Calculated properties

- Co (cobalt) [Fm-3m], off-center substitutional F on the Co site, 108 atoms in the defect-free supercell: r2SCAN meta-GGA (remark: not checked against measurements; r2SCAN overstates cobalt's moment) stabilization energy relative to the F interstitial (bulk reservoir for any replaced atom) 0.38 eV